First-principles data

hexagonal CeGeLi [P6_3/mmc, no. 194]
functional: DFT-PBEsol
remark: doubtful
density of states within about 0.2 eV of the Fermi level: 2.320 states/eV per atom

trigonal N4TiVZr2 [P3m1, no. 156]
functional: r²SCAN+SOC
density of states within about 0.2 eV of the Fermi level: 0.520 states/eV per atom

MoW3 [Immm]
functional: DFT-HSE06
density of states within about 0.2 eV of the Fermi level: 0.345 states/eV per atom
mean Fermi velocity: 8.596 10⁵ m/s

TaFe2Ni [P4/mmm], at 2.5 GPa
functional: LDA+SOC
density of states within about 0.2 eV of the Fermi level: 0.973 states/eV per atom
largest spin moment on one atom: 1.365 μB
largest orbital moment on one atom, in size: 0.046 μB

tetragonal CaCuSr2 [P4mm, no. 99]
functional: DFT-r2SCAN
remark: doubtful
density of states within about 0.2 eV of the Fermi level: 0.928 states/eV per atom
mean Fermi velocity: 3.303 10⁵ m/s

Cu3Au-type Ag3Au
functional: DFT (LDA)
remark: doubtful
density of states within about 0.2 eV of the Fermi level: 0.312 states/eV per atom
mean Fermi velocity: 10.62 10⁵ m/s

orthorhombic GaMgRu [Pmmm, no. 47]
functional: SOGGA
density of states within about 0.2 eV of the Fermi level: 0.622 states/eV per atom
mean Fermi velocity: 4.277 10⁵ m/s
shear modulus (Hill average): 53.83 GPa
Young's modulus (Hill average): 139.0 GPa
Drude plasma energy (mean over directions): 5.070 eV
resistivity times mean free path, ρλ (mean over directions): 12.09 10⁻¹⁶ Ω m²

trigonal MoNbSeTe3 [P3m1, no. 156], (0001) in-plane biaxial strain of +1.5%
functional: rVV10
remark: doubtful: two programs disagree under rVV10
density of states within about 0.2 eV of the Fermi level: 0.487 states/eV per atom